According to DFT (PBE), ordered In₀.₂₅Ga₀.₇₅Sb [P-43m] (biaxially strained by -0.75% in the (111) plane) has a lattice constant a of 6.291 angstrom, a calculated density of 5.410 g/cc, an average nearest-neighbor distance ⟨d_NN⟩ of 2.708 angstrom, a minimum distance from In to its nearest neighbors of 2.808 angstrom, a distance from In to its farthest first-shell neighbor of 2.815 angstrom and an ε_zz (z normal to the (111) plane) of 0.422 %.
At the DFT (PBE) level, ordered W₀.₅Mo₀.₅Ru₃ [P-6m2] (ε_[1-100] = -0.75%, uniaxial) shows a lattice constant a of 5.471 angstrom, a c of 4.367 angstrom, a calculated density of 12.94 g/cc, an average nearest-neighbor distance ⟨d_NN⟩ of 2.696 angstrom, a minimum distance from Ru to its nearest neighbors of 2.695 angstrom and a distance from Ru to its farthest first-shell neighbor of 2.766 angstrom.
At the DFT (PBEsol) level, CrTi₃ZrN₅ (chromium titanium zirconium nitride) [I4mm] (biaxially strained by -0.8% in the (001) plane) shows a lattice constant a of 3.008 angstrom, a c of 21.31 angstrom, a calculated density of 6.146 g/cc, an average nearest-neighbor distance ⟨d_NN⟩ of 2.057 angstrom, a minimum distance from Ti to its nearest neighbors of 2.002 angstrom and a distance from Ti to its farthest first-shell neighbor of 2.272 angstrom.
According to PBE+D3(BJ), AgAlTe₂ (silver aluminum telluride) [Amm2] has a lattice constant a of 3.907 angstrom, a b of 3.896 angstrom, a c of 13.70 angstrom, a calculated density of 6.213 g/cc, an average nearest-neighbor distance ⟨d_NN⟩ of 2.768 angstrom and a minimum distance from Ag to its nearest neighbors of 2.820 angstrom.